Crystal	Symmetry	System	Method	Remark	Result	expt.
BaNbAuAs$_{2}$	I-4m2, #119	-	r²SCAN	-	formation energy -0.7 eV/atom	-
ordered In$_{0.75}$Al$_{0.25}$P	I-42m, #121	-2.4% isotropic strain within the (100) plane	PET-OMAD-S (machine-learned potential)	-	E$_{strained}$ − E$_{unstrained}$ 8.041 meV/atom; ⟨σ$_{∥}$⟩ (tension positive) -2.277 GPa	-
Ca$_{3}$Zn$_{2}$P$_{4}$	C2/m, #12	-	r²SCAN	-	atomic volume 20 Å3/atom	-
Ge3Te4	R-3m	-	rVV10	-	minimum optical phonon frequency ω$_{min}$ at the Γ point (imaginary modes negative) 18.75 cm^-1	-
YAgS2	P2/m	-	SevenNet-l3i5 (machine-learned potential)	-	formation energy -1.3 eV/atom	-
Au$_{3}$Ga$_{2}$	P-3m1, #164	-	RPA@r²SCAN	doubtful: it includes the strain energy of another functional's geometry	formation energy -0.1 eV/atom	-
Cs$_{2}$InAs	Amm2, #38	-	SCAN+rVV10	doubtful	conduction-band effective mass 0.85 mₑ	-
AcLaTl$_{2}$Se$_{4}$	P2/m, #10	-	r²SCAN	doubtful	conduction-band effective mass 1.04 mₑ	-
full-Heusler LuPd$_{2}$Sn	-	under +0.75% shear between [001] and [110]	HSE06	-	theoretical band gap E$_{g}$ 0.0 eV	unstrained LuPd2Sn (BiF3 type, Fm-3m): band gap = 0 eV (a metal, no gap)
Li2BaTiO4	I-42m	-	GLLB-SC	-	theoretical band gap E$_{g}$ 7.2 eV	-
SrGa2Se2Te2	Cccm	-	r²SCAN	without LO-TO splitting	highest Γ-point phonon frequency 266 cm^-1	-
Sc$_{4}$In$_{2}$AsTe	Cmmm, #65	-	PBEsol	-	minimum optical phonon frequency ω$_{min}$ at the Γ point (imaginary modes negative) 54.99 cm^-1	-
CdAs$_{2}$	I4$_{1}$22, #98	ε_[110] = -0.8%, uniaxial	r²SCAN	-	minimum optical phonon frequency ω$_{min}$ at the Γ point (imaginary modes negative) 51.15 cm^-1; κ$_{l}$,avg (300 K) 3.554 W/m·K; lattice thermal conductivity perpendicular to the c axis at 300 K 2.724 W/m·K; lattice thermal conductivity in the c direction at 300 K 5.215 W/m·K; directionally averaged lattice thermal conductivity at 300 K without isotope scattering 3.579 W/m·K	-
Ru$_{4}$Zr$_{3}$Ge	Im-3m, #229	-	r²SCAN+D3(BJ)	-	DOS within ~0.4 eV of E$_{F}$ 0.197 states/eV per atom; alloy formation enthalpy from the Pm-3m parent compounds RuGe and RuZr -69.26 meV/atom	-
Ba2ZnTe2F2	P-4m2	-	r²SCAN	without LO-TO splitting	highest Γ-point phonon frequency 259 cm^-1	-
TeS$_{2}$	R-3m, #166	-	rev-vdW-DF2	-	minimum optical phonon frequency ω$_{min}$ at the Γ point (imaginary modes negative) 88.96 cm^-1	-
YZnAsS	R-3m, #166	-	LDA	-	atomic volume 21 Å3/atom	-
La$_{3}$In$_{2}$	Immm, #71	(010) plane strained biaxially by -3.6%, remaining dimensions unchanged	HSE06	-	theoretical band gap E$_{g}$ 0.0 eV	-
MgTaIr2	Pmmm	-	r²SCAN	without LO-TO splitting	highest Γ-point phonon frequency 354 cm^-1	-
SnSi$_{2}$	I4$_{1}$/amd, #141	-0.8% isotropic strain within the (110) plane	GFN1-xTB (tight binding)	-	E$_{strained}$ − E$_{unstrained}$ 0.987 meV/atom; ⟨σ$_{∥}$⟩ (tension positive) -0.796 GPa	-
Mn$_{3}$Si	Fm-3m, #225	ε_[001] = -1.2%, uniaxial	HSE06	doubtful	E$_{strained}$ − E$_{unstrained}$ 1.172 meV/atom; stress along the uniaxial loading direction (positive for tension) -2.656 GPa	-
SnCdSeTe	Pmc2$_{1}$, #26	-	HSEsol	-	theoretical band gap E$_{g}$ 0.0 eV	-
Ta$_{2}$Li	P2$_{1}$/m, #11	P = 20 GPa	HSE06	without LO-TO splitting	highest Γ-point phonon frequency 561 cm^-1	-
beta-MoSi2	P6222	-	r²SCAN	-	shear modulus (VRH average) 164.4 GPa; E$_{Hill}$ 395.6 GPa; single-crystal elastic constant C11 440.7 GPa; single-crystal elastic constant C12 76.27 GPa; single-crystal elastic constant C13 130.2 GPa	MoSi2 (I4/mmm): Young's modulus = 420 GPa; MoSi2 (tetragonal, I4/mmm): shear modulus = 164.8 GPa (about 95% dense, 5.991 g/cc)
Ga$_{4}$AlPAs$_{4}$	R3m, #160	-1.5% isotropic strain within the (0001) plane	GFN1-xTB (tight binding)	-	E$_{strained}$ − E$_{unstrained}$ 4.275 meV/atom; ⟨σ$_{∥}$⟩ (tension positive) -2.026 GPa	-
ZrSn	Cmcm, #63	-	PET-OMat-S (machine-learned potential)	-	atomic volume 23 Å3/atom	-
Pd3AgCu2	P-3m1	+1.2% shear strain between [11-20] and [0001]	HISS	-	DOS within ~0.2 eV of E$_{F}$ 0.267 states/eV per atom; E$_{strained}$ − E$_{unstrained}$ 0.275 meV/atom; τ 0.539 GPa	-
In$_{3}$AlP$_{3}$As	Amm2, #38	+2.4% isotropic strain within the (010) plane	SCAN+rVV10	-	E$_{strained}$ − E$_{unstrained}$ 11.59 meV/atom; ⟨σ$_{∥}$⟩ (tension positive) 3.419 GPa	-
LaMn2Ga2	I4/mmm	-	LDA	not the ground state	net spin moment 0.9 Bohr magnetons per atom	-
LiIrO$_{2}$	R-3m, #166	-	BEEF-vdW	-	formation energy -1.1 eV/atom	-
Ga4AlP4Sb	Imm2	-2% biaxial strain in the (001) plane	HSE06	-	theoretical band gap E$_{g}$ 1.1 eV	-
BeO	I4/m	+4.5% biaxial strain in the (001) plane	HSE06	-	theoretical band gap E$_{g}$ 7.7 eV	unstrained BeO (bromellite, P63mc): band gap = 10.2 eV